Calculated properties

Q: What does r²SCAN+rVV10 give for a shorted capacitor of polar (Pca21) Hf0.5Zr0.5O2 (001) between Mo(110) electrodes (8 cation planes thick, ordered alloy, bcc Mo strained to fit the film, abrupt single-domain model, polarization counted from cubic fluorite, with 1/2 O added and 1/2 H added for each outermost cation at its top interface, polarized toward the top interface, at the interface that the polarization points away from) (remark: not checked against measurements)?
A: The areal density of Hf(film)–Mo(electrode) contacts is 12.6 per nm², the shortest contact distance between film Hf and electrode Mo atoms is 2.94 Å and the average Hf–Mo contact length (Hf in the film, Mo in the electrode) is 3.41 Å.